DFT results

## hydroxylated m-HfO2(001) slab with 7.6 bridge-bonded OH per nm² of surface, Ta atom (in C12H29N3Ta; bonded to 3 N, and to 3 O of the surface) of the adsorbed product of the step O-H* + Ta(NtBu)(NEt2)3 → O-Ta(NtBu)(NEt2)2* + HNEt2, at a coverage of 0.95/nm²
r2SCAN+rVV10 results
remark: the product may have lower forms
minimum Ta–N bond length: 1.78 angstrom
max. Ta-N bond distance: 2.14 angstrom
distance from Ta to the nearest surface O atom: 2.16 angstrom
longest Ta–O bond length to the surface: 2.33 angstrom
z − z(top heavy atom of the adsorbate-free surface): 1.3 angstrom

## bare θ-TaN(0001), ending in Ta, surface Ta atom (bonded to 3 N, and to O of the adsorbate; level with the adsorbate-free surface's top heavy atom) beside reacted MeOH (split into CH3O (on Ta) and H (on Ta)), at a coverage of 1.12/nm²
r2SCAN+rVV10 results
remark: the surface is metastable, as it has a lower form; other products may be lower
minimum Ta–N bond length: 2.22 angstrom
max. Ta-N bond distance: 2.26 angstrom
Ta–O bond length to the adsorbate: 2.07 angstrom